First-principles data

CH3(ads) on Ru(0001) precovered with cyclopentadienyl (Cp) groups at 1.3 per nm² (1.59 nm² cell) was studied in RPBE//rev-vdW-DF2 (remark: the same calculation in rev-vdW-DF2 missed its lab check on clean surfaces; the clean surface's cell may differ in width), where its shift in adsorption energy vs. the clean surface (positive if weaker) equals 0.12 eV. COOH/Ir(111) with 1.9 acac nm⁻² preadsorbed (1.61 nm² cell, acac: acetylacetonate) was studied in RPBE//rev-vdW-DF2 (remark: the same calculation in rev-vdW-DF2 missed its lab check on clean surfaces; the clean surface's cell may differ in width), where its shift in adsorption energy vs. the clean surface (positive if weaker) equals -0.11 eV. Within RPBE//rev-vdW-DF2, the IrCl(CO)3/IrAl(110) adsorption system (Al/Ir-terminated, 5.9 CH3/nm² preadsorbed) (1.02 nm² cell) (remark: the same calculation in rev-vdW-DF2 missed its lab check on clean surfaces; an adsorbed state may be short-lived; it may split as it lands) is found to have a shift in adsorption energy vs. the clean surface (positive if weaker) of 1.07 eV. Within RPBE//rev-vdW-DF2, MoO2(acac)2 adsorbed on Mo(110) precovered with 4.6 NH per nm² (1.75 nm² cell, acac: acetylacetonate) (remark: the same calculation in rev-vdW-DF2 missed its lab check on clean surfaces; an adsorbed state may be short-lived) is found to have a shift in adsorption energy vs. the clean surface (positive if weaker) of 0.81 eV.